Computed values

compound; symmetry; functional; electron occupation of the 5d subshell per platinum atom; Pt 5d-band center vs. EF (occupied states) [eV]; electron occupation of the 2p subshell per boron atom; B 2p-band center vs. EF (occupied states) [eV]
MgPt₆B₃; Cm, monoclinic; r²SCAN; 8.9; -4.07; 2.5; -5.38